a free-standing (001) film of 6 cation layers cut from tetragonal (P42/nmc) HfO2, indexed on a 3.6 × 3.6 × 5.2 Å cell, with 1 × (O replaced by 2 F) on each face per 25 Å² cell by one-shot HSE06 on r²SCAN+rVV10 orbitals and geometries (remark: not checked against measurements) => energy of the parent bulk crystal relative to the bulk monoclinic (P21/c) phase 155.5 meV per cation
dissociation of adsorbed H2 into 2 adsorbed H atoms on Mo(321) at a C precoverage of 7.2 nm⁻², 1.11 nm² cell by rev-vdW-DF2 (remark: the surface itself rearranges) => transition-state H–H bond length for the bond being broken 1.14 Å, ν‡ (magnitude of the imaginary frequency, fixed slab) 675 cm-1, Q_ads^TS (Bader, net) -0.36 e, zero-point energy contribution to the forward activation barrier -0.09 eV
GaN, interstitial N complexed with Al on the Ga site, charge -1, C1 symmetry, local vibrational mode: the 5th highest of 8, in a phonon gap by r2SCAN meta-GGA (remark: its lab check passed, but had no case like this) => mode frequency (harmonic) 429 cm-1, harmonic LVM frequency (defect nitrogen as ¹⁵N instead of ¹⁴N) 427 cm-1, harmonic frequency with ¹⁵N substituted for ¹⁴N at an N site 1.49 Å from the defect N atom 425 cm-1
(2×1)-reconstructed Si(100) carrying one H on every dimer atom, etch step (*Ge)2(*GeH)SiF + HF(g) → (*Ge)(*GeH)SiF2 + *GeH (HF breaking the Si-Ge back bond; Ge in place of three of the site's Si neighbours), 1.18 nm² cell by transition-state theory on ωB97M-V//r²SCAN+rVV10 (remark: r2SCAN+rVV10 missed its lab check on barriers) => base-10 logarithm of the forward rate per unoccupied site in s⁻¹, from the gas at 1 Torr, 25 °C -18.3, base-10 logarithm of the forward rate per unoccupied site in s⁻¹, from the gas at 1 Torr, 250 °C -9.2, base-10 logarithm of the forward rate per unoccupied site in s⁻¹, from the gas at 1 Torr, 600 °C -4.2, log10 of the kinetic constant in s⁻¹ for the adsorbed molecule passing over the barrier at 25 °C -14.3, log10 of the kinetic constant in s⁻¹ for the adsorbed molecule passing over the barrier at 250 °C -2.9, log10 of the kinetic constant in s⁻¹ for the adsorbed molecule passing over the barrier at 600 °C 3.1
OH-terminated α-cristobalite SiO2(101) bearing 4.9 single Si–OH groups per square nanometer, Br atom (bonded to Ti; one of 4 alike) of intact adsorbed TiBr4, coverage 0.61 per nm² by HSE06 ΔSCF on r²SCAN+rVV10 geometries (remark: not checked against measurements) => Br 3d5/2 core-level shift with respect to Ti-bound Br in gaseous TiBr4 -1.13 eV
an isolated pair of neutral Sc and Fe atoms, lowest electronic state found, head-on collision, by centre-of-mass energy by scalar-relativistic ωB97M-V (remark: not checked against measurements) => apsis of the collision at 1 eV 1.593 Å, apsis of the collision at 3 eV 1.464 Å, apsis of the collision at 10 eV 1.281 Å, apsis of the collision at 30 eV 1.104 Å, apsis of the collision at 100 eV 0.883 Å, apsis of the collision at 300 eV 0.690 Å
process e⁻ + AlH(SiH3) → AlH + SiH3⁻ (dissociative attachment, gas phase) by r²SCAN-D4//ωB97X-D3(BJ) (remark: not checked against measurements) => 0 K thermochemical limit for the reaction 0.46 eV
beta-SiC, Si vacancy complexed with O on the C site, 3C polytype, charge +1, spin 3/2, about C3v symmetry by r²SCAN on HSE06 geometries (remark: such values missed their lab check; a state with opposed spins is lower; not HSE06's ground state; not corrected for spin contamination) => spin-spin contribution to the zero-field splitting D 1476 MHz, magnitude of the transverse zero-field splitting from dipolar spin-spin coupling alone 0.00 MHz